We ran r²SCAN+rVV10 on the band of the umbrella of CH3 bonded to C (one mode per cell) at the reacting site before the step O-Hf(NEtMe)(OH)2* + H2O → O-Hf(OH)3* + HNEtMe (earlier: Hf(NEtMe)4 binds at O-H and loses NEtMe as HNEtMe, then H2O replaces the grafted group's NEtMe with OH, releasing HNEtMe (twice)) on α-cristobalite SiO₂(101) slab bearing 4.9 single silanols (≡Si-OH) per square nanometer of surface (cell area 1.6 nm²) (remark: such values missed their lab check in r2SCAN+rVV10) and found that its harmonic wavenumber is 1386 cm-1.